First-principles data

Task: estimate the DFT (r2SCAN) result for a neutral Ga-on-Pd antisite in intermetallic RuPdGa2 [Fm-3m, #225] (32-atom supercell).
Answer: D(E) averaged from about 0.4 eV below to about 0.4 eV above E_F 0.464 states/eV per atom

Q: What does DFT (r2SCAN) give for Ba2TaO4 (barium tantalum oxide) [I4/mmm, #139]?
A: The formation enthalpy is -3.05 eV per atom.

Q: What does PET-MAD-S 1.6 (machine-learned potential) give for a neutral Ru vacancy (next to 4 Nb and 8 Ru) in TiNbRu6 [P4/mmm] (32-atom cell, from the pure elements)?
A: The formation enthalpy is 1.81 eV.

Q: What does hybrid DFT (HSE06) give for KZrO3 (potassium zirconium oxide) [C2/m, #12] (remark: doubtful: two programs disagree under PBEsol)?
A: The theoretical E_gap is 4.88 eV.

Q: What does DFT-PBEsol give for intermetallic VAl5(10-10) [P6322, #182] (t_film = 12.6 Å)?
A: The surface energy σ is 1.82 J/m2.

Q: What does DFT (LDA) give for a neutral Ga interstitial in ZnGa6SnN8 (zinc gallium tin nitride) [Pm, #6] (32-atom supercell, elemental reference states) (remark: doubtful: it includes the strain energy of another functional's geometry)?
A: The formation enthalpy is 5.70 eV.

Task: estimate the AM05 result for As substituting for O in ZnAlNO [Pmc21, #26] (on 1 of 8 sublattice sites) (remark: doubtful: the moment doesn't fit the electron count, so bands are partly filled on this k-mesh).
Answer: M_tot per cell 0.900 Bohr magnetons and largest on-site spin moment 0.404 Bohr magnetons

Task: estimate the hybrid DFT (HSE06) result for CsRhSe2 (cesium rhodium selenide) [R3m, #160].
Answer: theoretical E_gap 1.86 eV

Task: estimate the rVV10 result for YGaI2Cl2 [P-1, #2] (remark: doubtful).
Answer: electron effective mass m* 1.20 m0

Task: estimate the WC result for RbKNaSb (rubidium potassium sodium antimonide) [F-43m, #216].
Answer: electron effective mass m* 0.09 m0

Q: What does WC give for a neutral Pd-on-Fe antisite (next to 6 Ni, 2 Pd and 4 Pt) in Fe3Pt4PdNi4 [Pm] (24-atom cell)?
A: The D(E) averaged from about 0.4 eV below to about 0.4 eV above E_F is 0.900 states/eV per atom, the spin polarization ratio near the Fermi energy is -42.72 %, the M_tot per cell is 24.3 Bohr magnetons and the largest on-site spin moment is 3.139 Bohr magnetons.

Q: What does DFT (LDA) give for intermetallic Nb2W(001) [I4/mmm, #139] (t_film = 4.9 Å)?
A: The work function is 3.27 eV.

Task: estimate the DFT (LDA) result for the (010) facet of BaMgSi (barium magnesium silicide) [Pnma, #62] (t_film = 4.8 Å) (remark: doubtful).
Answer: work function 2.08 eV

Q: What does hybrid DFT (HSE06) give for Ni2VPO7 [Cm, #8]?
A: The theoretical max. energy gap near E_F is 3.780 eV, the theoretical occupied-unoccupied gap is 3.780 eV and the largest on-site spin moment is 1.762 Bohr magnetons.

Q: What does DFT-PBEsol give for Sb substituting for Ge in CaAu2Ge2 (calcium gold germanide) [I4/mmm, #139] (on 1 of 10 sublattice sites)?
A: The substitutional energy is 0.20 eV.

Q: What does DFT (r2SCAN) give for the (11-20) surface of CoNi3 [R-3m] (7.3 Å film)?
A: The D(E) averaged from about 0.2 eV below to about 0.2 eV above E_F is 0.972 states/eV per atom, the spin polarization ratio near the Fermi energy is -68.29 % and the largest on-site spin moment is 2.103 Bohr magnetons.